{"formula": "the reaction CHNH* → HCN* + H* on Sc/Si-terminated ScSi(010) (axes c < a < b)", "xc": "harmonic transition-state theory on rev-vdW-DF2", "remark": "this method missed its lab check on barriers", "log10 of the forward rate constant in s⁻¹ at 200 °C": -0.8, "log10 of the forward rate constant in s⁻¹ at 300 °C": 1.7, "log10 of the forward rate constant in s⁻¹ at 400 °C": 3.4, "base-10 logarithm of the per-site reverse rate constant in s⁻¹ at 300 °C and unit coverages": 0.6}
{"formula": "the reaction Al(CH3)Cl2* → Al(CH3)Cl* + Cl* on Al/Sc-terminated Al3Sc(111)", "xc": "harmonic transition-state theory on r2SCAN+rVV10//rev-vdW-DF2", "remark": "the same calculation in rev-vdW-DF2 missed its lab check on barriers", "log10 of the forward rate constant in s⁻¹ at 200 °C": 11.5, "log10 of the forward rate constant in s⁻¹ at 300 °C": 11.6, "log10 of the forward rate constant in s⁻¹ at 400 °C": 11.7, "base-10 logarithm of the per-site reverse rate constant in s⁻¹ at 300 °C and unit coverages": 9.4, "log10 of the reactive sticking coefficient at 300 °C": 0.0}